Computed values

SnSi3Ge4 in I-42m | PET-MAD-S 1.6 (machine-learned potential) | energy relative to the I212121 order 2.315 meV/atom
GeSSe in Pc | PBE+D3(BJ) (remark: doubtful: it includes the strain energy of another functional's geometry) | energy relative to the I212121 order 0.692 meV/atom
InGaPAs in P1, P1 ordered phase, 58% dissimilar pairs | PBE+D3 (remark: doubtful: it includes the strain energy of another functional's geometry) | energy relative to the I212121 order -1.920 meV/atom
SiGe in Pmma | DFT (PBEsol) | energy relative to the I212121 order 1.565 meV/atom